r2SCAN gives the (101) surface of Zn2MoO4(TeO3) (P21) (ending in Zn over O, from the bulk band edges) an ionisation energy of 7.33 eV.

HSE06 gives Ba3SrNb2O9(0001) (P63/m) (a half-occupied layer of Sr termination above 3 O, from the bulk band edges) an ionisation energy of 4.33 eV.

HSE06 gives SnS(001) (Cmcm) (a half-occupied layer of SnS termination above SnS, from the bulk band edges) an ionisation energy of 5.41 eV. In experiments on SnS (Pnma), the ionisation energy is 4.71 eV (single crystal, 300 K, XPS).

r2SCAN predicts that BiScO3(11-20) (R3c) (O termination above O and O, from the bulk band edges) has an ionisation energy of 6.61 eV.

r2SCAN predicts that CaZnO2(010) (Pna21) (O termination above CaZn, O and CaZnO, from the bulk band edges) has an ionisation energy of 4.91 eV.

r2SCAN gives CsNbB2O6(110) (Pmn21) (a half-occupied layer of O termination above B, a half-occupied layer of O and O, from the bulk band edges) an ionisation energy of 6.06 eV.

r²SCAN+rVV10 predicts that La2S3(201) (Pnma) (a half-occupied layer of S termination above S (out of LaS), a half-occupied layer of La, La (out of LaS), a half-occupied layer of S and S, from the bulk band edges) has an ionisation energy of 5.27 eV.

r²SCAN+rVV10 gives CuC2NH2Br(11-1) (P-1) (Cu termination above NH, from the bulk band edges) an ionisation energy of 5.02 eV.

r2SCAN predicts that Th2N2Te(103) (I4/mmm) (N termination above Th2Te, from the bulk band edges) has an ionisation energy of 4.35 eV.

HSE06 gives HgZn3Te4(010) (Pmn21) (HgZnTe termination above Te, from the bulk band edges) an ionisation energy of 5.50 eV.

HSE06 gives Cs(C2HO4)(C2H2O4)·2H2O(100) (P-1) (H (out of CsH2) termination above HO, from the bulk band edges) an ionisation energy of 7.18 eV.

HSE06 predicts that a (001)-oriented surface of Rb2BiMoO4(PO4) (Ibca) (2 O termination above Mo, from the bulk band edges) has an ionisation energy of 6.98 eV.

r²SCAN+rVV10 predicts that MgCdTe2(100) (Pmn21) (MgCdTe2 termination above MgCdTe2, from the bulk band edges) has an ionisation energy of 5.74 eV.

r2SCAN predicts that Sc3GaO6(10-11) (R-3) (a half-occupied layer of Sc termination above O and O, from the bulk band edges) has an ionisation energy of 6.04 eV.

HSE06 gives the (01-12) surface of delafossite LaCuO2 (R-3m) (ending in O over LaCu, from the bulk band edges) an ionisation energy of 5.30 eV.

HSE06 predicts that the (001) surface of Sr2CuO2(CO3) (I4/m) (ending in half a plane of O over half a plane of O4C4, half a plane of O and Sr, from the bulk band edges) has an ionisation energy of 6.96 eV.

r2SCAN predicts that Cd2Si2As3P(110) (C2) (a half-occupied layer of As termination above Cd, from the bulk band edges) has an ionisation energy of 4.70 eV.

HSE06 predicts that MgFeAlO4(110) (P4122) (a half-occupied layer of Mg termination above FeAlO3, from the bulk band edges) has an ionisation energy of 6.74 eV.

r2SCAN gives the (001) surface of Ca2O(SO4) (C2/m) (ending in O over OS, from the bulk band edges) an ionisation energy of 6.35 eV.

r²SCAN+U predicts that perovskite CaMnO3(100) (Pnma) (2 O termination above Ca, from the bulk band edges) has an ionisation energy of 6.94 eV.

HSE06 predicts that MgCrO4(011) (Cmcm) (4 O termination above Cr, from the bulk band edges) has an ionisation energy of 9.18 eV.

HSE06 gives ZrNb3O6(21-34) (R-3) (ZrNb3O6 termination above ZrNb3O6, from the bulk band edges) an ionisation energy of 4.43 eV.

r²SCAN+rVV10 predicts that the (100) surface of MgCd3S4 (P-43m) (ending in half a plane of Cd over 2 S, from the bulk band edges) has an ionisation energy of 6.09 eV.

r²SCAN+U predicts that a (110)-oriented surface of Y2MnO4(AsO4) (I-4m2) (2 O termination above YMn, from the bulk band edges) has an ionisation energy of 7.11 eV.